a-In–Ga–Zn–O with cation ratio In:Ga:Zn = 2:3:1, H atom (of a hydroxyl; nearest O at 1.005 and 1.63 Å; its O has In at 2.19 Å (which has 6 O), In at 2.20 Å (6 O), In at 2.32 Å (5 O)) at interstitial H (charge +1; as a hydroxyl; nearest metals Ga at 2.6 Å, Zn at 2.6 Å, In at 2.7 Å, In at 2.7 Å and In at 2.7 Å) / LAK on r2SCAN geometries (remark: such values missed their lab check, which had only other elements; a learned potential made the glass; the structure isn't a minimum in HSE06; includes a lasting rearrangement of the glass) / C_Q(²H) 0.177 MHz / η<sub>Q</sub> 0.05